RuO(tmm) adsorbed on Ru(10-11), tmm: trimethylenemethane by rev-vdW-DF2 => nearest-neighbor distance from adsorbate Ru to surface Ru 2.47 Å, shortest C–Ru bond length between adsorbate and surface 2.13 Å, shortest O–Ru bond length between adsorbate and surface 2.04 Å, internal Ru-C bond length of the adsorbate 2.08 Å, r_max(C–C), adsorbate-internal bonds 1.48 Å, internal Ru-O bond length of the adsorbate 1.98 Å